Simulation summary

We ran DFT-r2SCAN on ScZr₂TiO (space group P4/mmm) and found that its largest local spin moment inside an integration sphere is 0.96 μ_B.
We ran DFT-r2SCAN on Mn₄Co₅Zn (space group P4/mmm) and found that its largest local spin moment inside an integration sphere is 3.02 μ_B.
When Ag₃Ni₂F₇ (space group I4/mmm) is calculated with r2SCAN+U, the largest local spin moment inside an integration sphere is 1.72 μ_B.
When Fe₄Rh₂Ir₃ (space group C2/m) is calculated with DFT-r2SCAN, the largest local spin moment inside an integration sphere is 3.20 μ_B.
We ran r2SCAN+U on Bi₂MnSnO₆ (space group R3) and found that its largest local spin moment inside an integration sphere is 4.18 μ_B.
When CoHF₃ (space group P2₁/c) is calculated with r2SCAN+U+rVV10, the largest local spin moment inside an integration sphere is 2.64 μ_B and the energy by which the best altermagnetic configuration is favored over the best non-altermagnetic one is -0.4 meV per magnetic atom.
We ran r2SCAN+U on Li4TaVO6 (space group C2) and found that its largest local spin moment inside an integration sphere is 1.50 μ_B.
We ran r2SCAN+rVV10 on Tl₂PaCl₆ (space group P2₁/c) and found that its largest local spin moment inside an integration sphere is 0.91 μ_B, its average spin splitting in the highest 1 eV of occupied states is 0.001 eV, its splitting between spin-up and spin-down bands averaged over the bottom 1 eV of empty states is 0.005 eV and its energy by which the best altermagnetic configuration is favored over the best non-altermagnetic one is 0.0 meV per magnetic atom.
When Tl₃Bi₃PuS₈ (space group R3̄m) is calculated with r2SCAN+rVV10, the largest local spin moment inside an integration sphere is 4.09 μ_B.
When SrRuF₆ (space group P1̄) is calculated with DFT-r2SCAN, the largest local spin moment inside an integration sphere is 1.16 μ_B.
When V₅NiPd₄ (space group P4/mmm) is calculated with DFT-r2SCAN, the largest local spin moment inside an integration sphere is 1.30 μ_B.
We ran DFT-r2SCAN on TiVIr₂ (space group Cmcm) and found that its largest local spin moment inside an integration sphere is 0.90 μ_B.
We ran DFT-r2SCAN on Sc₅Mo (space group Cm) and found that its largest local spin moment inside an integration sphere is 0.23 μ_B.
When Sr₂Ti₂O₅ (space group Cmmm) is calculated with r2SCAN+U, the largest local spin moment inside an integration sphere is 0.45 μ_B.
We ran DFT-r2SCAN on Sr₂Ag(BO₃)₂ (space group C2/m) and found that its largest local spin moment inside an integration sphere is 0.32 μ_B.
When Mo₂Mn₃Si (space group R3̄m) is calculated with DFT-r2SCAN, the largest local spin moment inside an integration sphere is 2.58 μ_B.
When Na₃Ni₂CoO₆ (space group C2/m) is calculated with r2SCAN+U, the largest local spin moment inside an integration sphere is 1.45 μ_B.
When Cr₂Rh₃Zn (space group Pmmm) is calculated with DFT-r2SCAN, the largest local spin moment inside an integration sphere is 2.76 μ_B.
When Sr₃Fe₃N₅ (space group P1̄) is calculated with DFT-r2SCAN, the largest local spin moment inside an integration sphere is 3.04 μ_B.
We ran DFT-r2SCAN on HfFeAs (space group Pnma) and found that its largest local spin moment inside an integration sphere is 2.47 μ_B, its average spin splitting in the highest 1 eV of occupied states is 0.084 eV, its splitting between spin-up and spin-down bands averaged over the bottom 1 eV of empty states is 0.051 eV and its energy by which the best altermagnetic configuration is favored over the best non-altermagnetic one is 17 meV per magnetic atom.
When Co₂Rh₄Ir₃ (space group C2/m) is calculated with DFT-r2SCAN, the largest local spin moment inside an integration sphere is 2.10 μ_B.
When TiCoSn (space group Pnma) is calculated with DFT-r2SCAN, the largest local spin moment inside an integration sphere is 1.37 μ_B, the average spin splitting in the highest 1 eV of occupied states is 0.049 eV, the splitting between spin-up and spin-down bands averaged over the bottom 1 eV of empty states is 0.058 eV, the maximum spin polarisation of the current is 11 % and the energy by which the best altermagnetic configuration is favored over the best non-altermagnetic one is 13 meV per magnetic atom.
When V₂Co₃Ga₃ (space group Immm) is calculated with DFT-r2SCAN, the largest local spin moment inside an integration sphere is 0.89 μ_B.
We ran r2SCAN+U on Ra2CuO3 (space group Immm) and found that its largest local spin moment inside an integration sphere is 0.48 μ_B.